Within r2SCAN+D3(BJ), Cl substituting for Te (next to 3 Sn) in HfSnSe2Te2 (space group P3m1) (1 in 8) is found to have a N(E) within ~0.4 eV of EF of 0.206 states/eV per atom. Neutral Cu in an interstitial position in rubidium potassium arsenide (RbK5As2) (space group P3m1) (24-atom supercell, elemental reference states) was studied in PET-OMat-S+D3(BJ) (machine-learned potential), where its formation energy equals 1.38 eV. Within optB88-vdW, rock-salt InP is found to have a N(E) within ~0.4 eV of EF of 0.506 states/eV per atom. A sheet of Zr3Se4Te2 (space group C2/m) (1 layer) was studied in rVV10, where its WF equals 5.12 eV. P substituting for Te (8-fold site) in Y7Co2Te2 (space group Imm2) (1 in 6) was studied in HSE06 hybrid DFT, where its ΔE_sub equals 0.25 eV. A (001) surface slab of europium chromium oxide (EuCrO3) (roughly 8 angstroms thick) was studied in DFT (PBEsol) (remark: not the ground state), where its N(E) within ~0.2 eV of EF equals 1.193 states/eV per atom, its near-EF spin polarization equals 100 % and its maximum local spin moment equals 6.379 μB. A Ge substitutional on Al in Ba-Mg-Pd-Al compound BaMgPdAl (space group R3m) (substituted fraction x = 1/8) was studied in r2SCAN meta-GGA, where its unit-cell edge length a equals 4.508 Å, its unit-cell parameter c equals 18.52 Å, its average distance from the dopant site to its 6 nearest neighbors equals 2.743 Å and its change in average atomic volume equals -0.622 %. The (110) surface plane of inverse Heusler Mn2CoGa (thickness t = 6.0 Å) was studied in DFT (PBEsol) (remark: doubtful), where its net magnetic moment μ equals 1.12 Bohr magnetons per atom. A neutral Mo-site vacancy in W3MoGe4Si4 (space group P4mm) (48-atom supercell) was studied in DFT (PBEsol), where its N(E) within ~0.4 eV of EF equals 0.218 states/eV per atom. A neutral Na interstitial in Na2TiF6 (space group P-31m) (27-atom cell, from the pure elements) was studied in DFT-LDA (remark: doubtful: it includes the strain energy of another functional's geometry), where its formation energy equals -1.21 eV. Within GAM, the (10-11) surface of BaTa2O6 (space group P-31m) (10.7 Å film) is found to have an E_vac − E_VBM of 6.85 eV. A (10-10) surface slab of Mg-Rh compound MgRh2 (roughly 13 angstroms thick) was studied in vdW-DF-C09, where its calculated energy band gap equals 0.00 eV. Within PBEsol+DMFT, FePtTe4 (space group P2/m) is found to have a long-time d-shell moment in the paramagnet (maximum over sites) of 0.775 μB, a max. instantaneous d moment of 1.750 μB and an effective mass enhancement of 1.626. The (001) surface of MgHf4N5 (space group I4/m) (8.9 Å film) was studied in DFT (PBEsol), where its WF equals 2.02 eV. Within r2SCAN+rVV10, the (101) surface plane of La3Cu4P4O2 (space group I4/mmm) (thickness t = 3.9 Å) (remark: doubtful) is found to have a WF of 4.39 eV. lanthanum nickel antimonide (La4Ni3Sb8) (space group Fmm2) was studied in r2SCAN+rVV10, where its N(E) within ~0.4 eV of EF equals 0.539 states/eV per atom.